Computed values

partially F-substituted Si(111):Cl (one Cl per top Si atom, 7.8 Cl nm⁻² exchanged for F), 1.15 nm² cell by HSE06//r2SCAN+rVV10 (remark: r2SCAN+rVV10 missed its lab check on level shifts) -> ΔV_vac relative to the unmodified surface, referenced to the bulk-like potential in the slab interior 0.84 eV
(1̄11) surface of monoclinic HfO₂, bare at first, after ligand exchange of 3.1 O per nm² at a ratio of 2 F per O, 1.31 nm² cell by HSE06//r2SCAN+rVV10 -> ΔV_vac relative to the unmodified surface, referenced to the bulk-like potential in the slab interior 0.59 eV